Task: estimate the DFT-PBE result for the (10-12) surface of SrPt in P63/mmc.
Answer: work function φ 2.89 eV

Task: estimate the DFT-r2SCAN result for a (110) slab of tetragonal PdLiH in P4/mmm.
Answer: work function φ 3.96 eV